Computed values

1. As3GaN4 in P3m1: DFT (r2SCAN) (remark: without LO-TO splitting) maximum zone-center phonon frequency (no LO-TO splitting) 604 1/cm
2. Cd2Au2YMg in P-3m1, no. 164, +1.5% biaxial strain in the (0001) plane, other dimensions held: HSE12 (remark: without LO-TO splitting) maximum zone-center phonon frequency (no LO-TO splitting) 226 1/cm